NaMnH3 (space group Pm-3m), +1.5% biaxial strain in the (111) plane / GGA-PBE (remark: not the ground state) / magnetic moment: 0.0 μ_B/atom